Calculated properties

- a free-standing (101) film of 6 cation layers cut from anatase (I41/amd) TiO2, 2×1 cell, bare, doped with 2 Sm for Ti and 1 O vacancy per 39 Å² cell, dopants in the outermost cation layer: r²SCAN+rVV10 (remark: not checked against measurements) mean CN_eff(Sm) 5.2, average Sm bond length 2.292 angstrom, avg. Sm partial charge (Bader) 2.16 e, shortest Sm–Sm distance 3.57 angstrom, distance from the O vacancy to the nearest Sm atom 0.48 angstrom, mean Δ(bond vector) far from dopants 0.02 angstrom